First-principles data

Cs3Ag2Cl3I2 [I4/mmm] by HSE -> average volume per atom 42.3 Å³/atom
HgZn3STe3 [Amm2], (010) surface, 8.5 Å film by r²SCAN+rVV10 -> calculated E_gap 0.57 eV